Computed values

Crystal & Symmetry & Case & Theory & Remark & Formation energy [eV/atom] & measured \\
\hline
chalcopyrite AgAlSe2 & I-42d & - & DFT-r2SCAN & - & -0.74 & - \\
ordered Zr0.75Ti0.25S2 & - & atomically thin sheet & DFT-r2SCAN & - & -1.70 & - \\
CdSiO3 & R32, No. 155 & - & DFT-PBE & - & -1.78 & CdSiO3 (monoclinic, P21/c): formation enthalpy -1189 kJ/mol (298 K) \\
Mg3Cd3TeS5 & P31m, No. 157 & - & DFT-PBE & - & -0.95 & - \\
BaNiS2 & P4/nmm, No. 129 & - & DFT-PBE & doubtful: it includes the strain energy of another functional's geometry & -1.19 & - \\
ordered SnS1.25Te0.75 & Cm, No. 8 & - & SevenNet-l3i5 (machine-learned potential) & - & -0.24 & - \\
anti-NiAs-type NbN & - & - & DFT (LDA) & doubtful: it includes the strain energy of another functional's geometry & -1.76 & NbN (hexagonal): formation enthalpy -56.8 kcal/mol \\
MoRu2IrO8 & Pm & - & DFT (LDA) & doubtful: it includes the strain energy of another functional's geometry & -1.54 & - \\
CrTiHfN3 & Imm2, No. 44 & - & DFT-r2SCAN & - & -1.58 & - \\
ordered GeTe0.25Se0.75 & R3m, No. 160 & - & DFT (LDA) & - & -0.16 & - \\
Ga2AlP3 & I-4m2, No. 119 & - & DFT-PBE & doubtful: it includes the strain energy of another functional's geometry & -0.47 & - \\
Cu2Al3 & P-3m1, No. 164 & - & DFT-PBEsol & - & -0.18 & - \\
Cd2HgS2Se & Cm & - & DFT-r2SCAN & - & -0.61 & - \\
ordered Hf0.5Zr0.25Ti0.25S2 & - & atomically thin sheet & SevenNet-0 (machine-learned potential) & - & -1.47 & - \\
Hf3ZrSn4S16 & P2/m & - & PET-MAD-S 1.6+D3(BJ) (machine-learned potential) & - & -1.21 & - \\
WSiC2 & Pmn21, No. 31 & - & MACE-MPA-0 (machine-learned potential) & - & 0.16 & - \\